First-principles data

the reaction Ru(acac)2(CO)2(g) + 3/2 [Al(N(CH3)2)3]2(g) → RuAl(s) + 2 Al(N(CH3)2)2(acac)(g) + 5 CH3NCH2(g) + 2 CO(g) + 5/2 H2(g) (acac: acetylacetonate) was studied in optB88-vdW//rev-vdW-DF2 (remark: this method missed its lab check, putting depositions too far uphill), where its ΔEel for the reaction equals 7.24 eV, its Gibbs reaction energy at 200 °C, all gases at 1 bar each equals -0.75 eV, its Gibbs reaction energy at 300 °C, all gases at 1 bar each equals -2.17 eV and its Gibbs reaction energy at 400 °C, all gases at 1 bar each equals -3.60 eV.
Within transition-state theory on CCSD(T)//PBE0-D3(BJ), the gas-phase reaction SiMe4 + H2O → SiMe3(OH) + CH4 (remark: not checked against measurements; the barrier from the reactants' complex may be much higher) is found to have a log10(k′/s⁻¹), with k′ the pseudo-first-order rate constant at 100 Pa co-reactant and 200 °C of -19.9, a log10(k′/s⁻¹), with k′ the pseudo-first-order rate constant at 100 Pa co-reactant and 300 °C of -15.9 and a log10(k′/s⁻¹), with k′ the pseudo-first-order rate constant at 100 Pa co-reactant and 400 °C of -13.1.
An O atom (bonded to 1 In, 1 Ga and 1 Zn; 1.74 Å from the defect) at interstitial H (charge -1; as a hydroxyl; nearest metals Ga at 2.4 Å, Zn at 2.5 Å, Zn at 2.6 Å, In at 2.7 Å and In at 2.8 Å) in amorphous InGaZnO4 (cooled at 3 K/ps) was studied in r2SCAN (remark: such values missed their lab check; a learned potential made the glass; metals trap two of the electrons, and in HSE06 such forms are almost never as stable as charge +1; includes a lasting rearrangement of the glass; the sign means little, as η is near 1), where its ¹⁷O quadrupole coupling constant (C_Q) equals -3.94 MHz and its asymmetry parameter η of the electric field gradient tensor equals 0.95.
Within DD-r2SCAN, H_i in InP (indium phosphide) (N↑ − N↓ equivalent to 1 μB at q = 0 and 0 μB at q = -1, higher-lying local minimum at q = 0) (remark: one charge is never the lowest (negative U)) is found to have a mass-weighted atomic displacement between the relaxed 0 and -1 charge states of 5.35 amu^½ Å and a maximum atomic displacement between charge states 0 and -1 of 0.39 Å.
Ru(OH)* dissociation to RuO* + H* at the (0001) surface of ruthenium was studied in rev-vdW-DF2 (remark: this method missed its lab check), where its reaction barrier measured from the adsorbed reactant equals 1.27 eV.
Within HSE06, a Si atom (bonded to 4 O at 1.57 to 1.85 Å; 0.0 Å from the defect's centre; 3.4 Å into the amorphous SiO2 from the interface) at a Si dangling bond (backed by three O) (charge +1; 3.4 Å into the amorphous SiO2 from the interface) in a stack of SiO2-covered Si(001) (remark: one small model of the interface) is found to have a silicon partial atomic charge (IAO scheme, ground state) of 1.84 e.
the gas-phase reaction MoOI3 → MoI3 + O was studied in a collision-limit estimate on CCSD(T)//PBE0-D3(BJ) with Lindemann falloff (remark: not checked against measurements), where its log10 of the upper-bound first-order rate constant (s⁻¹) at 300 °C under 100 Pa of N2 equals -37.8.
Within ωB97M-V/SMD//B3LYP-D4, the intermediate in the aqueous cleavage of the Si-O bond of SiH2(OH)-OSiH3 (a cluster model of hydrogen silsesquioxane) by water (helped by H3PO4) (3 further explicit waters, etchant at 1 mol/L, associative path; at this point: adduct) is found to have a Si(central)–O(leaving) Wiberg index of 0.60, an IAO charge on the central Si atom of 1.34 e and an IAO partial charge of the leaving oxygen atom of -1.02 e.